Calculated properties

harmonic transition-state theory on RPBE//rev-vdW-DF2 run on elementary step CH3C(O)O* + O* → CH2C(O)O* + OH* on Ru(10-11) finished: common logarithm of the rate constant of the forward reaction in s⁻¹ per site, at 200 °C and unit coverages = -7.3, common logarithm of the rate constant of the forward reaction in s⁻¹ per site, at 300 °C and unit coverages = -4.1, common logarithm of the rate constant of the forward reaction in s⁻¹ per site, at 400 °C and unit coverages = -1.7, common logarithm of the rate constant of the back reaction in s⁻¹ per site, at 300 °C and unit coverages = 6.2
harmonic transition-state theory on rev-vdW-DF2 run on bond scission of adsorbed BF2 that gives BF* and F* on molybdenum (111) (remark: this method missed its lab check on barriers) finished: base-10 logarithm of the forward reaction rate constant in s⁻¹ at 200 °C = 8.8, base-10 logarithm of the forward reaction rate constant in s⁻¹ at 300 °C = 9.5, base-10 logarithm of the forward reaction rate constant in s⁻¹ at 400 °C = 10.1, common logarithm of the rate constant of the back reaction in s⁻¹ per site, at 300 °C and unit coverages = 4.7
harmonic transition-state theory on rev-vdW-DF2 run on reaction ScCl* → Sc* + Cl* on Al/Sc-terminated Al3Sc(111) precovered with 12.1 N per nm², A = 1.16 nm² (remark: this method missed its lab check on clean surfaces' barriers; the surface itself rearranges; the layer has a lower arrangement that the search missed; the barrier may be too high, as the path starts above the reactants' lowest state; the layer rearranges into a higher form than its reference, and a lower one may exist; may include a further rebuilding of the surface) finished: base-10 logarithm of the forward reaction rate constant in s⁻¹ at 200 °C = -1.3, base-10 logarithm of the forward reaction rate constant in s⁻¹ at 300 °C = 1.1, base-10 logarithm of the forward reaction rate constant in s⁻¹ at 400 °C = 2.8
harmonic transition-state theory on rev-vdW-DF2 run on the reaction CH3CH(CH3)NH2* → CH3CH(CH3)NH* + H* on Ni/Si-terminated NiSi(111) (remark: this method missed its lab check on barriers) finished: base-10 logarithm of the forward reaction rate constant in s⁻¹ at 200 °C = 6.6, base-10 logarithm of the forward reaction rate constant in s⁻¹ at 300 °C = 7.7, base-10 logarithm of the forward reaction rate constant in s⁻¹ at 400 °C = 8.5, common logarithm of the rate constant of the back reaction in s⁻¹ per site, at 300 °C and unit coverages = 3.3, base-10 logarithm of the reactive sticking coefficient at 300 °C = 0.0